r²SCAN molecular dynamics run on HCl/Si(100) at a coverage of 0.8 HCl per nm² (starting from the clean p(2×2) buckled-dimer surface), recoil ejection of Cl from the surface, outermost Cl coordinated to 1 Si of the surface, one run after a 5.064 eV kick straight out along the normal, lateral cell area 1.18 nm², 0 K finished: upward displacement of the Cl atom at 10.14 fs = 0.51 Å, upward displacement of the Cl atom at 22.36 fs = 1.04 Å, upward displacement of the Cl atom at 35.56 fs = 1.52 Å, upward displacement of the Cl atom at 53.16 fs = 2.02 Å, upward displacement of the Cl atom at 75.16 fs = 2.52 Å
r²SCAN molecular dynamics run on chlorinated monoclinic HfO2(-111), with 2.3 terminal Cl and 6.9 bridging Cl per nm², recoil ejection of Cl from the surface, outermost Cl coordinated to 1 Hf of the surface, one run after a 5.187 eV kick straight out along the normal, lateral cell area 1.31 nm², 0 K (remark: the fragment may still share charge with the slab where its flight was stopped) finished: upward displacement of the Cl atom at 9.99 fs = 0.52 Å, upward displacement of the Cl atom at 21.66 fs = 1.05 Å, upward displacement of the Cl atom at 35.19 fs = 1.58 Å, upward displacement of the Cl atom at 48.19 fs = 2.02 Å, upward displacement of the Cl atom at 65.8 fs = 2.55 Å